Relaxed structures from a DFT study of interstitial H near the interface of SiO2 on the polar faces of GaN

They can include metastable forms and reference structures, such as a clean host or a free molecule. Learned potentials proposed many of the starting structures, and made any amorphous part.

A periodic cell (Ga79H7N75O73Si33, charge +1), relaxed in r2SCAN:
267
Lattice="11.4786 0 0 -0.4415 11.4701 0 0.483 -0.349 25.1699" pbc="T T T"
N 2.315 8.864 0.438
N 8.469 7.216 0.514
N 4.607 11.135 0.605
N 9.397 4.198 0.705
N 6.262 4.899 0.747
N 3.236 5.75 0.721
N 0.13 6.495 0.725
N 5.422 8.032 0.689
N 10.724 9.581 0.829
N 7.735 10.374 0.85
N 1.905 0.48 0.851
N 10.33 1.202 0.909
N 7.215 1.943 0.897
N 1.025 3.485 0.854
N 4.128 2.739 0.969
Ga 4.086 9.368 1.215
Ga 8.029 5.446 1.268
Ga 1.894 7.08 1.264
Ga 10.267 7.752 1.253
Ga 7.211 8.566 1.324
Ga 1.045 10.107 1.317
Ga 6.772 0.132 1.385
Ga 3.735 0.9 1.352
Ga 8.995 2.447 1.438
Ga 2.78 4.012 1.437
Ga 11.137 4.754 1.367
Ga 5.013 6.221 1.369
Ga 0.579 1.72 1.501
Ga 5.899 3.204 1.524
Ga 9.47 10.905 1.497
N 10.271 7.793 3.249
N 4.113 9.335 3.221
N 6.776 0.138 3.35
N 3.7 0.906 3.337
N 11.168 4.739 3.329
N 8.082 5.51 3.261
N 5.01 6.273 3.314
N 1.919 7.065 3.25
N 7.212 8.553 3.281
N 1.043 10.088 3.285
N 0.605 1.694 3.426
N 8.976 2.452 3.393
N 5.895 3.206 3.44
N 2.789 3.995 3.374
N 9.441 10.862 3.424
Ga 3.239 5.792 3.94
Ga 0.143 6.541 3.898
Ga 8.528 7.275 3.934
Ga 5.437 8.067 3.917
Ga 2.372 8.833 3.924
Ga 10.764 9.557 3.946
Ga 1.933 0.394 3.963
Ga 10.311 1.186 4.026
Ga 7.218 1.916 4.012
Ga 4.111 2.697 3.993
Ga 1.022 3.49 3.997
Ga 9.395 4.253 3.965
Ga 6.339 5.014 3.977
Ga 7.659 10.331 3.969
Ga 4.569 11.095 3.955
N 1.925 0.396 5.929
N 4.117 2.709 5.948
N 1.029 3.477 5.938
N 9.398 4.25 5.924
N 6.337 5.016 5.931
N 3.261 5.786 5.891
N 0.159 6.539 5.878
N 8.534 7.286 5.904
N 5.458 8.066 5.897
N 2.383 8.843 5.895
N 10.776 9.572 5.909
N 7.67 10.335 5.932
N 4.582 11.101 5.927
N 10.319 1.176 5.981
N 7.214 1.928 5.955
Ga 3.691 0.91 6.534
Ga 2.794 4.014 6.531
Ga 11.173 4.752 6.517
Ga 1.938 7.055 6.501
Ga 10.298 7.801 6.528
Ga 6.793 0.14 6.567
Ga 0.622 1.686 6.565
Ga 8.977 2.458 6.556
Ga 5.899 3.229 6.552
Ga 8.086 5.519 6.593
Ga 5.019 6.287 6.562
Ga 7.221 8.559 6.567
Ga 4.145 9.323 6.567
Ga 1.048 10.089 6.563
Ga 9.444 10.836 6.551
N 1.966 7.065 8.442
N 6.813 0.146 8.529
N 3.696 0.919 8.492
N 8.975 2.445 8.5
N 5.898 3.235 8.507
N 2.78 4.036 8.474
N 11.169 4.739 8.466
N 5.033 6.285 8.533
N 10.294 7.806 8.487
N 7.239 8.566 8.54
N 9.47 10.827 8.513
N 0.645 1.687 8.551
N 8.076 5.509 8.57
N 4.166 9.324 8.555
N 1.057 10.096 8.561
Ga 4.1 2.747 9.045
Ga 0.192 6.539 8.996
Ga 10.309 1.167 9.066
Ga 7.207 1.949 9.146
Ga 1.035 3.518 9.117
Ga 9.414 4.219 9.142
Ga 2.384 8.807 9.145
Ga 4.595 11.145 9.11
Ga 1.971 0.403 9.164
Ga 6.302 4.995 9.236
Ga 3.262 5.795 9.165
Ga 8.547 7.288 9.196
Ga 5.505 8.035 9.201
Ga 10.773 9.547 9.187
Ga 7.71 10.345 9.183
N 4.038 2.781 10.931
N 0.26 6.535 10.867
N 10.338 1.161 10.992
N 7.18 1.954 11.106
N 0.987 3.519 11.135
N 9.406 4.183 11.093
N 3.271 5.805 11.093
N 2.432 8.832 11.144
N 7.783 10.368 11.134
N 4.584 11.176 11.081
N 8.546 7.268 11.182
N 5.53 8.06 11.229
N 10.828 9.475 11.215
N 1.997 0.424 11.29
N 6.247 4.972 11.261
Ga 0.589 1.7 11.46
Ga 4.21 9.375 11.481
Ga 11.143 4.861 11.603
Ga 6.846 0.159 11.732
Ga 3.825 1.071 11.732
Ga 8.979 2.394 11.719
Ga 5.771 3.131 11.715
Ga 10.379 7.592 11.663
Ga 2.794 4.038 11.77
Ga 8.055 5.445 11.765
Ga 1.926 7.004 11.783
Ga 1.107 10.053 11.78
Ga 9.566 10.865 11.754
Ga 7.31 8.618 11.903
Ga 4.948 6.294 11.964
O 10.657 6.02 13.074
O 4.886 2.01 13.186
H 2.771 3.954 13.292
H 1.664 6.973 13.285
O 10.754 -0.158 13.426
O 8.905 1.771 13.419
O 6.086 11.141 13.42
O 8.191 5.276 13.553
O 7.424 8.884 13.711
O 4.715 6.451 13.785
O 1.2 9.809 13.763
H 0.363 10.241 14.064
Si 9.615 5.526 14.244
Si 9.711 0.73 14.352
Si 6.952 10.254 14.452
Si 4.927 2.393 14.79
O 6.018 3.61 14.842
O 10.12 4.151 14.907
O 2.991 8.05 14.945
O 3.4 10.638 14.931
O 8.244 11.11 14.986
Si 3.844 6.649 15.128
Si 2.293 9.475 15.062
O 3.473 2.869 15.308
O 2.757 5.436 15.297
O 9.621 6.752 15.304
O 10.55 1.573 15.458
O 5.391 1.14 15.695
O 0.942 3.412 15.668
O 5.896 10.08 15.69
Si 10.848 3.109 15.909
Si 2.443 3.966 15.92
O 7.313 5.822 16.003
Si 4.626 11.044 15.964
Si 6.724 4.297 16.14
O 1.385 9.634 16.341
Si 8.477 6.901 16.43
O 4.688 6.776 16.54
O 8.124 8.477 16.631
O 7.842 3.27 16.679
O 10.381 9.895 16.848
O 5.547 4.424 17.253
O 10.287 3.281 17.437
O 2.578 4.067 17.503
Si 8.899 9.633 17.482
O 4.087 10.81 17.464
Si 0.342 9.615 17.571
O 7.929 10.905 17.688
Si 5.196 5.902 17.847
O 9.054 6.438 17.867
Si 8.756 3.156 18.025
O 0.428 8.168 18.296
O 0.765 10.814 18.579
O 6.537 6.383 18.67
O 8.489 1.77 18.793
Si 2.664 4.834 18.908
O 3.995 5.769 18.912
Si 4.744 -0.167 19.003
Si 7.879 0.288 18.991
O 9.304 9.202 18.999
O 6.286 0.289 19.125
O 8.3 4.319 19.068
O 1.377 5.79 19.138
Si 8.072 5.927 19.056
O 3.85 1.164 19.244
Si 0.916 7.279 19.574
O 2.769 3.639 19.97
O 3.9 10.061 19.982
Si 1.076 -0.154 20.131
O 2.207 8.01 20.209
Si 3.035 2.088 20.312
O 8.016 11.044 20.333
O 1.566 1.367 20.382
Si 9.319 10.093 20.367
O 8.536 6.578 20.451
O 10.567 11.108 20.532
O 11.164 7.121 20.63
Si 2.781 9.345 20.928
O 1.55 10.385 21.074
Si 9.702 7.339 21.285
O 9.378 8.92 21.46
O 3.947 2.187 21.64
O 5.343 0.043 22.323
O 3.22 8.904 22.432
Si 4.832 1.488 22.787
O 9.636 6.742 22.811
O 5.719 8.971 23.404
O 6.054 2.25 23.543
O 4.931 4.484 23.503
O 11.071 4.601 23.54
O 1.116 7.658 23.522
O 9.791 2.232 23.623
O 8.376 4.421 23.642
O 2.336 5.049 23.565
O 1.131 1.189 23.73
O 6.97 6.566 23.657
O 7.801 -0.243 23.799
O 4.275 6.924 23.806
O 8.319 8.637 23.847
Si 2.3 8.699 23.775
Ga 5.611 10.715 23.769
O 9.925 10.65 23.823
O 3.707 1.061 23.945
Ga 0.771 5.904 23.931
Si 8.526 7.049 23.946
O 1.681 10.21 23.875
Si 9.805 3.773 24.048
Ga 6.613 4.011 23.96
Ga 10.867 0.894 24.101
Si 3.786 5.391 24.092
Si 5.738 7.571 24.086
Si 8.457 10.173 24.247
Si 2.33 0.29 24.259
H 7.675 1.561 25.04
H 1.516 3.084 25
H 11.151 9.351 24.982
H 4.687 2.41 25.122

A periodic cell (Ga79H7N75O73Si33, net moment 1 μB), relaxed in r2SCAN:
267
Lattice="11.4786 0 0 -0.4415 11.4701 0 0.483 -0.349 25.1699" pbc="T T T"
N 2.303 8.84 0.426
N 8.46 7.19 0.499
N 4.593 11.106 0.6
N 9.382 4.172 0.694
N 6.25 4.869 0.739
N 3.222 5.722 0.708
N 0.119 6.471 0.709
N 5.41 7.999 0.679
N 1.888 0.455 0.836
N 1.008 3.458 0.845
N 10.709 9.553 0.82
N 7.72 10.345 0.842
N 10.313 1.179 0.904
N 7.198 1.915 0.895
N 4.109 2.712 0.96
Ga 10.253 7.725 1.249
Ga 4.072 9.337 1.211
Ga 3.716 0.873 1.348
Ga 8.015 5.421 1.263
Ga 1.881 7.052 1.259
Ga 7.198 8.536 1.318
Ga 1.029 10.081 1.31
Ga 6.758 0.104 1.387
Ga 8.977 2.422 1.436
Ga 2.762 3.985 1.433
Ga 11.122 4.73 1.36
Ga 4.997 6.19 1.365
Ga 0.563 1.692 1.498
Ga 5.879 3.174 1.521
Ga 9.454 10.879 1.493
N 1.896 7.029 3.24
N 10.249 7.759 3.238
N 4.088 9.301 3.207
N 6.751 0.105 3.345
N 3.673 0.875 3.325
N 11.144 4.705 3.319
N 8.058 5.475 3.252
N 4.983 6.236 3.303
N 7.188 8.518 3.271
N 1.018 10.055 3.274
N 0.579 1.66 3.419
N 8.951 2.42 3.388
N 5.867 3.173 3.434
N 2.763 3.96 3.366
N 9.416 10.829 3.416
Ga 3.213 5.753 3.944
Ga 0.119 6.505 3.9
Ga 8.505 7.24 3.929
Ga 5.408 8.03 3.911
Ga 2.345 8.798 3.921
Ga 10.74 9.523 3.945
Ga 1.909 0.36 3.966
Ga 10.286 1.152 4.027
Ga 7.191 1.885 4.011
Ga 4.082 2.662 4
Ga 0.997 3.455 3.998
Ga 9.372 4.22 3.967
Ga 6.312 4.98 3.978
Ga 7.633 10.296 3.97
Ga 4.539 11.061 3.95
N 1.891 0.358 5.921
N 7.179 1.896 5.949
N 4.078 2.668 5.949
N 0.995 3.433 5.932
N 9.369 4.212 5.921
N 6.301 4.979 5.925
N 3.225 5.738 5.889
N 0.126 6.496 5.873
N 8.504 7.244 5.89
N 5.417 8.021 5.876
N 2.347 8.802 5.879
N 10.744 9.531 5.903
N 7.633 10.296 5.929
N 4.539 11.064 5.907
N 10.284 1.134 5.976
Ga 11.146 4.707 6.529
Ga 1.907 7.015 6.506
Ga 10.266 7.759 6.528
Ga 9.413 10.793 6.55
Ga 6.741 0.107 6.555
Ga 3.653 0.865 6.555
Ga 0.589 1.644 6.575
Ga 8.944 2.42 6.556
Ga 5.857 3.194 6.557
Ga 2.752 3.969 6.553
Ga 8.05 5.48 6.592
Ga 4.979 6.248 6.573
Ga 7.176 8.507 6.551
Ga 4.11 9.284 6.565
Ga 1.021 10.051 6.569
N 1.93 7.018 8.433
N 6.745 0.116 8.504
N 3.645 0.866 8.503
N 0.595 1.634 8.544
N 8.939 2.406 8.498
N 5.848 3.199 8.506
N 2.721 3.975 8.494
N 11.14 4.684 8.473
N 4.981 6.24 8.532
N 10.256 7.757 8.486
N 7.179 8.499 8.506
N 4.126 9.281 8.518
N 1.024 10.055 8.547
N 9.429 10.774 8.522
N 8.031 5.469 8.559
Ga 0.165 6.489 8.999
Ga 10.276 1.13 9.065
Ga 7.162 1.916 9.134
Ga 4.053 2.691 9.062
Ga 9.375 4.191 9.137
Ga 7.619 10.285 9.088
Ga 1.915 0.36 9.215
Ga 0.981 3.437 9.176
Ga 6.256 4.96 9.247
Ga 3.212 5.742 9.178
Ga 8.498 7.249 9.197
Ga 5.43 8.004 9.236
Ga 2.365 8.767 9.172
Ga 10.768 9.49 9.171
Ga 4.533 11.07 9.152
N 3.991 2.731 10.949
N 0.216 6.484 10.864
N 10.263 1.083 11.007
N 7.649 10.293 11.028
N 7.152 1.936 11.086
N 9.364 4.165 11.077
N 3.216 5.733 11.105
N 2.383 8.767 11.093
N 4.539 11.116 11.101
N 0.903 3.408 11.195
N 8.508 7.233 11.18
N 5.474 8.002 11.202
N 1.94 0.373 11.265
N 6.212 4.925 11.267
N 10.789 9.449 11.275
Ga 9.421 10.752 11.44
Ga 11.107 4.814 11.61
Ga 6.765 0.129 11.654
Ga 3.768 1.001 11.701
Ga 0.502 1.574 11.696
Ga 8.932 2.382 11.685
Ga 5.724 3.093 11.735
Ga 10.343 7.545 11.678
Ga 2.727 3.975 11.794
Ga 8.014 5.411 11.777
Ga 1.894 6.987 11.774
Ga 7.217 8.558 11.861
Ga 4.13 9.307 11.883
Ga 1.146 9.989 11.885
Ga 4.905 6.266 11.951
O 10.636 6.02 13.07
O 4.899 2.083 13.226
H 2.686 3.896 13.32
H 1.633 6.943 13.28
O 6.884 0.056 13.427
O 11.372 0.641 13.516
O 9.204 2.085 13.454
O 8.194 5.275 13.574
O 7.458 9.028 13.624
O 1.366 9.992 13.724
O 4.739 6.417 13.783
H 0.539 0.012 13.915
Si 9.601 5.602 14.266
Si 9.933 1.044 14.401
Si 7.185 10.452 14.351
O 8.687 11.134 14.681
Si 4.966 2.478 14.82
O 6.061 3.695 14.891
O 3.036 8.112 14.898
Si 2.377 9.585 14.942
O 3.593 10.672 14.969
O 10.146 4.329 15.075
Si 3.86 6.725 15.102
O 9.593 6.898 15.245
O 3.511 2.957 15.35
O 2.766 5.52 15.319
O 6.195 10.346 15.647
O 10.48 1.762 15.729
O 5.446 1.254 15.753
O 0.97 3.509 15.766
Si 2.487 4.059 15.954
O 7.337 5.939 16.011
Si 4.801 11.126 15.962
Si 10.878 3.308 16.08
Si 6.765 4.404 16.17
O 1.549 9.703 16.317
Si 8.506 7.02 16.426
O 4.718 6.867 16.518
O 7.904 3.409 16.739
O 8.208 8.604 16.665
O 10.517 9.952 16.858
O 5.603 4.541 17.297
O 2.647 4.168 17.535
Si 0.506 9.649 17.522
Si 9.04 9.729 17.504
O 4.328 10.816 17.478
O 10.335 3.518 17.606
O 8.13 11.057 17.693
Si 5.235 6.036 17.836
O 9.087 6.518 17.853
Si 8.783 3.317 18.11
O 0.532 8.193 18.257
O 0.915 10.819 18.58
O 6.568 6.558 18.652
O 8.553 1.909 18.851
Si 2.76 4.921 18.94
O 4.051 5.909 18.924
Si 4.904 -0.15 19.013
Si 8.024 0.393 19.012
O 9.412 9.281 19.023
O 8.266 4.461 19.143
Si 8.086 6.074 19.057
O 6.436 0.326 19.181
O 3.992 1.179 19.242
O 1.457 5.839 19.228
Si 0.977 7.347 19.577
O 2.958 3.704 19.968
O 4.041 10.073 19.989
Si 1.221 -0.082 20.1
O 2.234 8.123 20.226
O 1.664 1.465 20.276
Si 3.158 2.134 20.271
O 8.553 6.742 20.439
Si 9.456 10.175 20.387
O 8.183 11.161 20.35
O 10.727 11.157 20.545
O 11.202 7.193 20.612
Si 2.885 9.421 20.942
O 1.737 10.552 21.092
Si 9.754 7.425 21.289
O 9.482 9.012 21.495
O 4.003 2.189 21.643
O 5.355 0.018 22.329
O 3.258 8.93 22.453
Si 4.846 1.461 22.795
O 9.656 6.763 22.791
O 5.732 8.943 23.401
O 4.927 4.452 23.498
O 11.058 4.589 23.529
O 1.14 7.628 23.486
O 6.061 2.218 23.569
O 9.785 2.217 23.607
O 8.371 4.408 23.625
O 2.331 5.018 23.551
O 6.974 6.545 23.641
O 1.119 1.171 23.717
O 7.793 -0.264 23.796
O 4.276 6.893 23.789
O 8.317 8.619 23.831
Si 2.302 8.686 23.765
O 9.916 10.636 23.826
Ga 5.605 10.683 23.779
O 3.696 1.029 23.927
Ga 0.771 5.883 23.92
Si 8.53 7.031 23.927
O 1.646 10.182 23.867
Si 9.797 3.756 24.039
Ga 6.611 3.988 23.961
Ga 10.856 0.878 24.1
Si 3.78 5.362 24.082
Si 5.737 7.541 24.078
Si 2.314 0.265 24.244
Si 8.448 10.153 24.242
H 7.651 1.533 25.038
H 1.501 3.055 24.991
H 11.134 9.327 24.974
H 4.671 2.387 25.115

A periodic cell (Ga79H7N75O73Si33, net moment 1 μB), relaxed in r2SCAN:
267
Lattice="11.4786 0 0 -0.4415 11.4701 0 0.483 -0.349 25.1699" pbc="T T T"
N 2.315 8.868 0.431
N 8.47 7.222 0.512
N 4.61 11.14 0.602
N 9.398 4.202 0.698
N 6.265 4.902 0.741
N 3.238 5.754 0.716
N 0.131 6.499 0.722
N 5.424 8.037 0.686
N 1.906 0.484 0.845
N 1.028 3.489 0.848
N 10.725 9.586 0.825
N 7.737 10.38 0.845
N 10.332 1.207 0.903
N 7.217 1.946 0.893
N 4.132 2.744 0.963
Ga 4.087 9.373 1.216
Ga 8.031 5.45 1.27
Ga 1.896 7.084 1.265
Ga 10.269 7.758 1.257
Ga 7.213 8.572 1.328
Ga 1.046 10.111 1.319
Ga 6.775 0.137 1.391
Ga 3.736 0.906 1.353
Ga 8.997 2.451 1.439
Ga 2.783 4.016 1.436
Ga 11.138 4.758 1.367
Ga 5.016 6.225 1.369
Ga 0.581 1.724 1.5
Ga 5.902 3.208 1.524
Ga 9.472 10.91 1.498
N 1.923 7.069 3.244
N 10.275 7.799 3.246
N 4.117 9.34 3.216
N 3.704 0.91 3.33
N 11.17 4.742 3.323
N 8.087 5.513 3.258
N 5.016 6.277 3.309
N 7.217 8.558 3.28
N 1.045 10.091 3.279
N 6.781 0.142 3.35
N 0.608 1.698 3.418
N 8.981 2.456 3.389
N 5.901 3.21 3.437
N 2.794 3.998 3.367
N 9.444 10.867 3.419
Ga 3.243 5.795 3.941
Ga 0.146 6.544 3.901
Ga 8.533 7.279 3.939
Ga 5.44 8.071 3.92
Ga 2.374 8.838 3.928
Ga 1.937 0.398 3.966
Ga 10.316 1.19 4.032
Ga 7.225 1.921 4.019
Ga 4.116 2.699 3.997
Ga 1.027 3.493 3.998
Ga 9.4 4.255 3.972
Ga 6.344 5.017 3.982
Ga 10.767 9.563 3.954
Ga 7.666 10.336 3.979
Ga 4.572 11.1 3.96
N 1.929 0.4 5.917
N 4.125 2.71 5.942
N 1.035 3.48 5.928
N 9.404 4.251 5.925
N 6.345 5.019 5.929
N 3.267 5.79 5.885
N 0.163 6.543 5.871
N 8.54 7.288 5.903
N 5.465 8.07 5.892
N 2.387 8.848 5.889
N 10.78 9.579 5.91
N 7.679 10.34 5.937
N 4.585 11.107 5.923
N 10.326 1.179 5.976
N 7.225 1.932 5.957
Ga 3.688 0.912 6.548
Ga 2.798 4.015 6.534
Ga 11.182 4.753 6.525
Ga 1.942 7.059 6.502
Ga 10.306 7.807 6.536
Ga 6.796 0.145 6.571
Ga 0.63 1.689 6.578
Ga 8.991 2.457 6.575
Ga 5.905 3.231 6.559
Ga 8.094 5.52 6.603
Ga 5.025 6.291 6.565
Ga 7.227 8.562 6.572
Ga 4.15 9.327 6.57
Ga 1.055 10.1 6.577
Ga 9.455 10.846 6.572
N 1.97 7.067 8.433
N 6.814 0.151 8.526
N 3.689 0.92 8.491
N 0.657 1.69 8.53
N 8.996 2.441 8.516
N 5.91 3.236 8.507
N 2.79 4.036 8.462
N 11.179 4.741 8.461
N 5.044 6.289 8.527
N 10.302 7.811 8.489
N 7.245 8.566 8.539
N 4.174 9.326 8.546
N 9.482 10.839 8.532
N 8.085 5.512 8.574
N 1.065 10.107 8.552
Ga 4.103 2.744 9.045
Ga 0.2 6.537 9.002
Ga 10.36 1.183 9.125
Ga 1.044 3.501 9.145
Ga 2.384 8.815 9.147
Ga 4.588 11.151 9.111
Ga 1.956 0.42 9.24
Ga 7.222 1.952 9.152
Ga 9.431 4.221 9.15
Ga 6.308 4.996 9.243
Ga 3.266 5.793 9.158
Ga 8.557 7.293 9.204
Ga 5.507 8.039 9.207
Ga 10.796 9.552 9.196
Ga 7.711 10.351 9.173
N 4.05 2.778 10.926
N 0.26 6.553 10.871
N 10.387 1.17 11.043
N 7.194 1.956 11.11
N 1.012 3.549 11.095
N 9.42 4.186 11.1
N 3.289 5.812 11.075
N 2.438 8.819 11.116
N 7.77 10.365 11.126
N 4.59 11.175 11.074
N 8.555 7.272 11.192
N 5.536 8.063 11.234
N 10.841 9.49 11.226
N 2 0.415 11.264
N 6.256 4.971 11.263
Ga 4.2 9.375 11.476
Ga 11.177 4.859 11.602
Ga 9.563 10.869 11.645
Ga 6.835 0.162 11.724
Ga 3.794 1.062 11.721
Ga 9.01 2.384 11.706
Ga 5.77 3.125 11.713
Ga 10.392 7.61 11.666
Ga 2.79 4.045 11.75
Ga 8.066 5.441 11.764
Ga 1.942 7.01 11.776
Ga 0.626 1.767 11.875
Ga 7.309 8.617 11.906
Ga 1.15 10.058 11.868
Ga 4.948 6.291 11.968
O 10.671 6.003 13.086
O 4.886 2.005 13.183
H 2.829 3.996 13.275
H 1.704 6.914 13.277
O 8.87 1.737 13.417
O 6.072 11.144 13.415
O 10.156 11.231 13.525
O 8.194 5.272 13.556
O 7.432 8.904 13.719
O 1.2 9.748 13.689
O 4.715 6.432 13.793
H 10.801 10.633 13.954
Si 9.619 5.524 14.244
Si 9.573 0.772 14.461
Si 6.891 10.243 14.463
Si 4.91 2.373 14.785
O 6.014 3.583 14.862
O 10.093 4.153 14.947
O 2.999 8.062 14.945
Si 2.203 9.473 14.937
O 3.337 10.647 14.921
Si 3.821 6.665 15.121
O 8.139 11.135 15.074
O 3.461 2.868 15.306
O 2.738 5.439 15.308
O 9.609 6.751 15.307
O 10.478 1.576 15.521
O 5.359 1.115 15.694
O 0.924 3.402 15.705
O 5.821 10.043 15.677
Si 10.832 3.122 15.944
Si 2.434 3.965 15.916
Si 4.551 11.019 15.947
O 7.307 5.8 16.012
Si 6.712 4.277 16.154
O 1.369 9.588 16.3
Si 8.466 6.885 16.432
O 4.679 6.76 16.54
O 8.106 8.46 16.642
O 7.832 3.252 16.702
O 10.358 9.892 16.852
O 5.545 4.412 17.275
O 10.274 3.289 17.476
O 2.584 4.055 17.503
Si 0.35 9.603 17.525
Si 8.883 9.614 17.492
O 4.06 10.801 17.469
O 7.916 10.889 17.711
Si 5.184 5.898 17.845
O 9.043 6.421 17.871
Si 8.74 3.15 18.051
O 0.406 8.169 18.294
O 0.771 10.803 18.546
O 6.524 6.384 18.676
O 8.478 1.759 18.817
Si 2.657 4.828 18.902
O 3.988 5.762 18.92
Si 4.731 -0.174 18.996
Si 7.866 0.275 19.007
O 9.278 9.174 19.007
O 6.273 0.277 19.138
O 8.277 4.313 19.092
O 1.367 5.784 19.124
Si 8.056 5.925 19.062
O 3.849 1.166 19.241
Si 0.905 7.274 19.558
O 2.752 3.635 19.972
O 3.888 10.06 19.986
Si 1.072 -0.169 20.095
O 2.201 7.996 20.2
Si 3.025 2.084 20.304
O 8.007 11.03 20.349
O 1.561 1.351 20.364
Si 9.313 10.081 20.362
O 8.527 6.58 20.455
O 10.559 11.104 20.492
O 11.16 7.105 20.625
Si 2.767 9.334 20.918
O 1.527 10.366 21.055
Si 9.703 7.334 21.283
O 9.395 8.918 21.464
O 3.936 2.183 21.636
O 5.338 0.041 22.325
O 3.209 8.897 22.423
Si 4.828 1.489 22.78
O 9.635 6.743 22.811
O 5.717 8.976 23.401
O 6.055 2.252 23.528
O 4.928 4.482 23.502
O 11.07 4.606 23.532
O 1.107 7.666 23.522
O 9.797 2.237 23.613
O 8.374 4.416 23.63
O 2.336 5.06 23.56
O 1.132 1.194 23.723
O 6.973 6.572 23.655
O 7.801 -0.239 23.792
O 4.281 6.925 23.8
O 8.319 8.644 23.841
Si 2.295 8.705 23.772
Ga 5.61 10.72 23.772
O 9.924 10.657 23.815
O 3.707 1.07 23.943
Ga 0.769 5.91 23.931
Si 8.527 7.057 23.947
O 1.684 10.218 23.863
Si 9.805 3.777 24.043
Ga 6.613 4.011 23.958
Ga 10.869 0.898 24.101
Si 3.787 5.396 24.09
Si 5.74 7.577 24.086
Si 8.458 10.18 24.244
Si 2.331 0.296 24.257
H 7.676 1.562 25.037
H 1.519 3.089 24.994
H 11.152 9.354 24.978
H 4.69 2.414 25.117
